Calculated properties

At the optPBE-vdW level, a (11-20)-oriented surface of LiCeCu2P2 in P-3m1, #164 (5.9 Å thick layer) shows an electronic density of states near the Fermi level (within about 0.2 eV) of 1.131 states/eV per atom, a spin polarisation near the Fermi level of 77.70 % and a highest spin magnetic moment among all atomic sites of 0.869 Bohr magnetons.
At the DFT-r2SCAN level, Mg2PtAg2Pd in Pm shows an electronic density of states near the Fermi level (within about 0.4 eV) of 0.290 states/eV per atom and a ΔH_mix relative to Mg2PtPd3 (Cmmm) and Mg2PtAg3 (Cmmm) of -18.98 meV atom⁻¹.
At the DFT-r2SCAN level, a Te-for-P substitution (site 2 of 4) in Ga4NP2As in Cm, #8 (sublattice concentration 1/12) shows a unit-cell parameter a of 6.533 Å, a b of 3.770 Å, a c of 24.72 Å, an average distance from the dopant site to its 4 nearest neighbors of 2.632 Å and a per-atom volume change ΔV/V_0 of 2.289 %.
According to HISS, a (11-20)-oriented surface of LiBa2CuP2 in P-6m2, #187 (8.6 Å thick layer) has a calculated E_g of 1.7 eV.
According to DD-RSH-CAM, a neutral vacancy on the Cl sublattice (2-fold site) in KGeCl3 (potassium germanium trichloride) in P-1, #2 (30-site supercell) (remark: doubtful) has a calculated widest band gap in the vicinity of the Fermi level of 3.566 eV.
At the r2SCAN+SOC level, a (100)-oriented surface of Pt2Au3Ag2 in C2/m, #12 (9.5 Å thick layer) (remark: doubtful: it includes the strain energy of another functional's geometry) shows an E_surf of 1.3 J m⁻².
At the DFT-r2SCAN level, Ba2Ag3In6 in P-62m, #189 shows a unit-cell parameter a of 8.677 Å, a c of 4.696 Å, a mass density of 6.980 g/cm^3, a mean nearest-neighbour distance of 2.949 Å and a shortest nearest-neighbor distance of 2.772 Å.
According to MACE-MPA-0 (machine-learned potential), ScHfTi6 in Amm2, #38 has a K_0 of 111 GPa.
At the DFT-PBEsol level, a (100)-oriented surface of SrRh2Sn2 in P4/nmm, #129 (9.0 Å thick layer) shows an electronic density of states near the Fermi level (within about 0.2 eV) of 0.613 states/eV per atom.
According to DFT-PBEsol, a (010)-oriented surface of Bi2AsS2 in C2/m, #12 (8.1 Å thick layer) has an ionisation energy of 5.0 eV.
According to DFT-PBEsol, a neutral vacancy on the Hf sublattice in HfPtGe in P31m, #157 (27-site supercell) has an electronic density of states near the Fermi level (within about 0.4 eV) of 0.433 states/eV per atom.
According to DFT-PBEsol, a N-for-S substitution in pyrite-type ruthenium disulphide (sublattice concentration 1/16) has a calculated widest band gap in the vicinity of the Fermi level of 0.550 eV and a calculated HOMO-LUMO gap of 0.000 eV. Experiment gives undoped RuS2 (Pa-3) a band gap of 1.38 eV.
According to DFT (LDA), InSn5 in Cmmm, #65 (remark: doubtful: it includes the strain energy of another functional's geometry) has a formation energy per atom of 0.0 eV atom⁻¹.
At the DFT-r2SCAN level, Sr2RuZnO6 in I4/m, #87 shows a unit-cell parameter a of 5.521 Å and a c of 8.013 Å.
According to r2SCAN+D3(BJ), an I-for-Te substitution (site 1 of 3) in ordered MoSe1.25Te0.75 in P1, #1 (sublattice concentration 1/6) has a unit-cell parameter a of 3.394 Å, a b of 5.878 Å, a c of 13.84 Å, an average distance from the dopant site to its 3 nearest neighbors of 2.791 Å and a per-atom volume change ΔV/V_0 of 0.235 %.
According to r2SCAN+SOC, a neutral P vacancy (3-fold site) in TaRhP in P31m (27-atom cell) has an electronic density of states near the Fermi level (within about 0.4 eV) of 0.618 states/eV per atom.